Task: estimate the DFT (PBEsol) result for monoclinic Au10InBi (space group C2) (-1% biaxial strain in the (100) plane).
Answer: DOS near E_F (about ±0.4 eV) 0.289 states/eV per atom, E(ε) − E(0) 1.905 meV per atom and half-trace of the in-plane stress tensor (compression negative) -1.648 GPa

Q: What does DFT (r2SCAN) give for Hf7CN6 (space group R-3m) (-2% biaxial strain in the (0001) plane)?
A: The DOS near E_F (about ±0.4 eV) is 0.260 states/eV per atom, the E(ε) − E(0) is 15.67 meV per atom and the half-trace of the in-plane stress tensor (compression negative) is -10.89 GPa.

Q: What does DFT (r2SCAN) give for hexagonal Y2Ni12As7 (space group P-6)?
A: The DOS near E_F (about ±0.4 eV) is 0.565 states/eV per atom.

Q: What does RPBE give for trigonal HfMo2N3 (space group P-3m1)?
A: The DOS near E_F (about ±0.4 eV) is 0.361 states/eV per atom.

Q: What does DFT (r2SCAN) give for cubic lanthanum disilicide (LaSi2) (space group P4_132)?
A: The DOS near E_F (about ±0.4 eV) is 0.682 states/eV per atom.

Q: What does DFT (r2SCAN) give for orthorhombic TiV3O8 (space group Pmmm)?
A: The DOS near E_F (about ±0.4 eV) is 0.422 states/eV per atom, the spin polarization P close to the Fermi level is 99.62 % and the largest local spin magnetic moment μ_spin is 0.932 μ_B.

Task: estimate the LAK result for Bi2Rh2O7 pyrochlore.
Answer: DOS near E_F (about ±0.4 eV) 0.398 states/eV per atom

Q: What does DFT (PBE) give for monoclinic Hf2ZrCN2 (space group C2) (+2.4% biaxial strain in the (001) plane, other dimensions held)?
A: The DOS near E_F (about ±0.4 eV) is 0.282 states/eV per atom and the half-trace of the in-plane stress tensor (compression negative) is 13.03 GPa.

Task: estimate the DFT (PBEsol) result for tetragonal Ti3VO8 (space group P-4m2) (at 2.5 GPa).
Answer: DOS near E_F (about ±0.4 eV) 0.243 states/eV per atom, spin polarization P close to the Fermi level 82.43 % and largest local spin magnetic moment μ_spin 0.919 μ_B

Q: What does DFT (PBEsol) give for monoclinic W3Mo2Si10 (space group C2/m) (+3% uniaxial strain along [010])?
A: The DOS near E_F (about ±0.4 eV) is 0.132 states/eV per atom, the E(ε) − E(0) is 13.68 meV per atom and the uniaxial stress σ (positive in tension) is 10.86 GPa.

Task: estimate the DFT (LDA) result for rhombohedral MoRe3S4Te4 (space group R3m) (remark: doubtful).
Answer: DOS near E_F (about ±0.4 eV) 0.241 states/eV per atom

Q: What does PBE+rVV10L give for monoclinic ScNi6C2Te2 (space group Pm)?
A: The DOS near E_F (about ±0.4 eV) is 0.559 states/eV per atom.

Q: What does DFT (PBE) give for orthorhombic Sc2NbVAl4Sb4 (space group C222) (-0.8% biaxial strain in the (010) plane)?
A: The DOS near E_F (about ±0.4 eV) is 0.538 states/eV per atom.

Q: What does DFT (PBEsol) give for monoclinic MoNbTi2O8 (space group C2/m) (-3% biaxial strain in the (010) plane)?
A: The DOS near E_F (about ±0.4 eV) is 0.426 states/eV per atom, the spin polarization P close to the Fermi level is 24.93 %, the largest local spin magnetic moment μ_spin is 1.449 μ_B, the E(ε) − E(0) is 22.87 meV per atom and the half-trace of the in-plane stress tensor (compression negative) is -10.99 GPa.

Task: estimate the DFT (LDA) result for trigonal NbWSe2Te2 (space group P3m1) (remark: doubtful).
Answer: DOS near E_F (about ±0.4 eV) 0.481 states/eV per atom

Task: estimate the DFT (PBEsol) result for trigonal NbCrMo4N6 (space group P3m1).
Answer: DOS near E_F (about ±0.4 eV) 0.546 states/eV per atom and largest local spin magnetic moment μ_spin 0.000 μ_B

Q: What does rSCAN give for trigonal Sn7SiC8 (space group P3m1) (remark: doubtful)?
A: The DOS near E_F (about ±0.4 eV) is 0.178 states/eV per atom.

Task: estimate the PBE+D3(BJ) result for trigonal AuSbAsCl (space group P3m1).
Answer: DOS near E_F (about ±0.4 eV) 0.440 states/eV per atom

Q: What does TPSS give for monoclinic LiVSSe (space group Cm)?
A: The DOS near E_F (about ±0.4 eV) is 0.557 states/eV per atom and the largest local spin magnetic moment μ_spin is 1.542 μ_B.

Task: estimate the DFT (r2SCAN) result for hexagonal NbVN2 (space group P-6m2).
Answer: DOS near E_F (about ±0.4 eV) 0.141 states/eV per atom

Task: estimate the DFT (r2SCAN) result for orthorhombic Mo7CrN8 (space group Pmm2).
Answer: DOS near E_F (about ±0.4 eV) 0.439 states/eV per atom

Task: estimate the DFT (r2SCAN) result for tetragonal Hf2Zr3S10 (space group I4/mmm).
Answer: DOS near E_F (about ±0.4 eV) 0.131 states/eV per atom

Q: What does r2SCAN+rVV10 give for orthorhombic W2GeSiO8 (space group Pmmm)?
A: The DOS near E_F (about ±0.4 eV) is 0.279 states/eV per atom.

Task: estimate the DFT (LDA) result for cubic tin (Sn) (space group Pm-3m).
Answer: DOS near E_F (about ±0.4 eV) 0.529 states/eV per atom and highest Γ-point phonon frequency of the simulation cell 111.1 1/cm